{"formula": "amorphous InGaZnO4 with a low mass density of 5.53 g cm⁻³", "case": "O atom (neighbours Ga at 1.84 Å (which has 4 O), Zn at 2.04 Å (5 O), In at 2.15 Å (5 O), In at 2.50 Å (5 O); 2.38 Å from the defect) at an O vacancy holding one H (charge +1; as H on metal; the missing O was bonded to 3 Ga and 1 Zn; nearest metals Ga at 2.1 Å, Zn at 2.2 Å, Ga at 2.4 Å, Ga at 2.5 Å and Ga at 3.1 Å)", "xc": "DFT-r2SCAN", "remark": "such values missed their lab check; a learned potential made the glass; the structure isn't a minimum in HSE06", "¹⁷O quadrupole coupling constant (C_Q) [MHz]": 3.63, "electric field gradient asymmetry parameter": 0.67}